[an independent-particle absorption spectrum (r²SCAN, shifted to HSE06's gap)] fergusonite lutetium niobate in C2/c: calculated energy of the absorption threshold above the fundamental gap = 0.18 eV, 589 nm birefringence = 0.130, index of refraction at 589 nm = 2.18
[r²SCAN] Mg3MoO6 in R-3, (21-34) surface plane: surface energy per unit area = 1.20 J m⁻²
[Boltzmann equation in r²SCAN+U] MgMo2O4 in Fd-3m (remark: without scattering by spins): lattice thermal conductivity anisotropy κ_max/κ_min at 300 K (r2SCAN+U, BTE) = 1.00, r2SCAN+U BTE phonon thermal conductivity κ_ph in the direction of poorest heat conduction at 300 K = 30.79 W m⁻¹ K⁻¹, orientation-averaged phonon thermal conductivity at T = 300 K from r²SCAN+U Boltzmann transport calculations = 30.79 W m⁻¹ K⁻¹
[r²SCAN] AgCdAlTe3 in Cm, carriers: holes, per-atom: 0.05: r2SCAN T_c for p-type doping of 0.05 holes per atom = 0.0 K, superconducting T_c from an anisotropic r2SCAN calculation at a hole concentration of 0.05 per atom = 0.0 K, r2SCAN electron-phonon coupling constant λ at a doping of 0.05 holes per atom = 0.10, ω_log (r2SCAN, 0.05 holes/atom) = 9.0 meV
[Meep, on r²SCAN] La5CO4 in Immm: contrast for dense lines and spaces on the mask = 100 %, mask's best-focus shift between two pitches = 15.2 nm
[GGA-PBEsol] Zr4FeN2 in Cmcm, compare: mixture: GGA-PBEsol atomic volume = 14.58 A^3/atom, formation energy calculated with the PBEsol functional = -1.213 eV atom⁻¹, PBEsol max. site moment = 0.00 μB
[r²SCAN] V3Zn2 in I4/mmm: magnetic moment per atom = 0.00 μB per atom
[HSE] Ba2SiTe4 in P21/m: calculated lowest direct bandgap = 1.83 eV
[rev-vdW-DF2] Sn2Te3 in R-3m: crystallographic density D_x = 6.50 g/cm³, ΔE vs. competing phases = 33 meV atom⁻¹, total DOS at the Fermi energy = 0.50 per eV per atom
[vdW-DF3-opt2] Mg2Ga2SeS4 in P-3m1: ΔE_f = -1.03 eV atom⁻¹
[r²SCAN] LiAuBi in F-43m: magnetic moment per atom = 0.00 μB per atom
[r²SCAN] Mn2Ru4GaGe in R-3m: maximum atomic magnetic moment μ_max = 3.19 μB, magnetization = 0.00 T, Fermi-level spin polarization magnitude = 0.00 %, energy gain of the FM state over the most stable alternative spin configuration = -71 meV per magnetic atom